Calculated properties

1. beta-Si3N4 (P63/m), Fe on Si's site, charge -2, spin 2, about Cs symmetry, nucleus: N with 2 Si at 1.65 Å and 1 Fe at 1.95 Å, 1.95 Å from the atom with the most spin: HSE06 ¹⁴N isotropic hyperfine coupling constant 2.76 MHz, b(¹⁴N) in A∥ = a + 2b 0.60 MHz, ¹⁴N nuclear quadrupole coupling constant 1.33 MHz, asymmetry of the EFG tensor 0.61, site spin magnetisation (Voronoi-cell integration) 0.073 electrons, s contribution to the site's PAW-sphere spin magnetisation 0.004 electrons
2. AlN (aluminum nitride), N–H defect pair (N_i–H_i), charge +1, spin 1/2, about C1 symmetry, nucleus: N with 4 Al at 1.85 to 1.90 Å, 2.77 Å from the atom with the most spin: PBEsol on HSE06 geometries ¹⁴N isotropic hyperfine coupling constant 3.73 MHz, b(¹⁴N) in A∥ = a + 2b 1.63 MHz, ¹⁴N nuclear quadrupole coupling constant -0.40 MHz, site spin magnetisation (Voronoi-cell integration) 0.029 electrons
3. GaN (gallium nitride), F interstitial, charge 0, spin 1/2, about Cs symmetry, nucleus: N with 3 Ga at 1.88 to 1.95 Å and 1 F at 2.14 Å, with the most spin: DD-PBE0 on HSE06 geometries (remark: this charge is never the stable one) ¹⁴N isotropic hyperfine coupling constant 29.5 MHz, b(¹⁴N) in A∥ = a + 2b 38.4 MHz, ¹⁴N nuclear quadrupole coupling constant 3.90 MHz, site spin magnetisation (Voronoi-cell integration) 0.785 electrons
4. sinoite (disilicon dinitride oxide), N antisite on the O site, charge 0, spin 1/2, about Cs symmetry, nucleus: N with 3 Si at 1.72 to 1.73 Å, 2.76 Å from the atom with the most spin, mean of 2 alike: DD-PBE0 on HSE06 geometries ¹⁴N isotropic hyperfine coupling constant 1.75 MHz, b(¹⁴N) in A∥ = a + 2b 1.62 MHz, ¹⁴N nuclear quadrupole coupling constant -2.10 MHz, site spin magnetisation (Voronoi-cell integration) 0.025 electrons